Calculated properties

## C$_{26}$H$_{26}$F$_2$O$_2$Ti (No. 5)
r2SCAN+rVV10 results
m$_e$* (DOS): 16 mₑ
conduction band effective density of states N$_c$ at 300 K: 1.7e+21 per cm³
CB1–CB2 separation: 0.82 eV
effective mass (holes): 8.0 mₑ
valence band DOS mass: 5.6 mₑ
valence band effective density of states N$_v$ at 300 K: 3.3e+20 per cm³

## Cs$_2$Pd$_3$Po$_4$ (No. 69)
r2SCAN+rVV10 results
m$_e$* (DOS): 1.3 mₑ
conduction band effective density of states N$_c$ at 300 K: 3.8e+19 per cm³
CB1–CB2 separation: 0.52 eV
effective mass (holes): 0.58 mₑ
valence band DOS mass: 0.99 mₑ
valence band effective density of states N$_v$ at 300 K: 2.5e+19 per cm³